We ran r²SCAN+D3(BJ) on W3MoS8 in Imm2 (-3% biaxial strain in the (010) plane) and found that its longest W bond length in the first coordination shell is 2.386 angstrom and its lattice strain Δd/d$_0$ of the (010) planes is 1.160 %. When monoclinic ordered W$_{0.5}$Mo$_{0.5}$Se$_{0.25}$Te$_{1.75}$ in Cm (+2% (100) biaxial strain) is calculated with r²SCAN+rVV10, the longest W bond length in the first coordination shell is 2.750 angstrom and the lattice strain Δd/d$_0$ of the (100) planes is -1.033 %. We ran DFT (r2SCAN) on orthorhombic Cu$_5$W in Amm2 (-1.5% (100) biaxial strain) and found that its longest W bond length in the first coordination shell is 2.654 angstrom and its lattice strain Δd/d$_0$ of the (100) planes is 1.222 %. When orthorhombic Ti$_3$WO$_8$ in Immm (+2.4% (001) biaxial strain) is calculated with DFT (r2SCAN), the longest W bond length in the first coordination shell is 2.006 angstrom and the lattice strain Δd/d$_0$ of the (001) planes is -1.234 %. We ran DFT (PBEsol) on monoclinic tungstic oxide in P2$_1$/c (+0.5% (010) biaxial strain) and found that its longest W bond length in the first coordination shell is 2.095 angstrom and its lattice strain Δd/d$_0$ of the (010) planes is -0.140 %. We ran r²SCAN+rVV10 on orthorhombic ordered Mo$_{0.25}$W$_{0.75}$Te$_2$ in Imm2 (+1% (010) biaxial strain) and found that its longest W bond length in the first coordination shell is 2.733 angstrom and its lattice strain Δd/d$_0$ of the (010) planes is -0.492 %. We ran r²SCAN+rVV10 on ZrWS3Se in Pm (+3% uniaxial strain along [001]) and found that its longest W bond length in the first coordination shell is 2.571 angstrom and its average lateral strain is -0.586 %. When monoclinic Nb$_3$WS$_7$Te in Pm (-2.4% (001) biaxial strain) is calculated with r²SCAN+rVV10, the longest W bond length in the first coordination shell is 2.407 angstrom and the lattice strain Δd/d$_0$ of the (001) planes is 0.694 %. We ran DFT (r2SCAN) on SnWO5 in C2 (+3% uniaxial strain along [010]) and found that its longest W bond length in the first coordination shell is 2.117 angstrom and its average lateral strain is -0.825 %. When Nb11W in Immm (+1.5% uniaxial strain along [010]) is calculated with DFT (r2SCAN), the longest W bond length in the first coordination shell is 2.830 angstrom and the average lateral strain is -0.669 %. We ran DFT (r2SCAN) on Nb2WMo4 in Fmm2 (at 6 GPa) and found that its longest W bond length in the first coordination shell is 3.211 angstrom and its relative volume change is -2.272 %. When orthorhombic CrW$_3$B$_4$ in Imm2 (uniaxial strain ε = +1.5% along [100]) is calculated with DFT (r2SCAN), the longest W bond length in the first coordination shell is 2.509 angstrom and the average lateral strain is -0.406 %. When orthorhombic ordered NbMo$_{0.5}$W$_{0.5}$PtAl$_5$ in Fmm2 (external pressure of 10 GPa) is calculated with DFT (r2SCAN), the longest W bond length in the first coordination shell is 2.875 angstrom and the relative volume change is -5.388 %. We ran DFT (r2SCAN) on WMoP2Sb2 in Cm (-2.4% biaxial strain in the (001) plane) and found that its longest W bond length in the first coordination shell is 2.770 angstrom and its lattice strain Δd/d$_0$ of the (001) planes is 1.873 %.